First-principles data

HSE06 ΔSCF on r2SCAN+rVV10 geometries predicts that a surface Al atom (bonded to 3 N; 1.8 Å below the adsorbate-free surface's top heavy atom) beside intact adsorbed EtSH on AlN(0001) with 0.75 F per top-layer Al atom (coverage 1.00 per nm²) (remark: its lab check passed, but had no case like this; the slab has an unscreened polarization field; the slab's own field lowers the top's lines by roughly 0.55 eV against the substrate's; a bond of the surface opens) has a core-level Al 2p3/2 binding-energy shift (relative to the substrate's own line) of 0.78 eV.
r2SCAN ΔSCF on r2SCAN+rVV10 geometries predicts that a surface Al atom (bonded to 4 O, and to O of the adsorbate; 1.8 Å below the adsorbate-free surface's top heavy atom) beside intact adsorbed Hf(OiPr)4 on amorphous Al2O3 with 7.2 OH per nm² (coverage 0.45 per nm²) (remark: its lab check passed, but had no case like this; one small patch, and a learned potential made the glass; the surface is metastable, as it has a lower form) has a core-level Al 2p3/2 binding-energy shift (relative to the substrate's own line) of 0.30 eV, an initial-state part of the Al 2p3/2 shift (relative to the substrate's own line) of 0.29 eV and a final-state (screening) part of the Al 2p3/2 shift (relative to the substrate's own line) of 0.01 eV.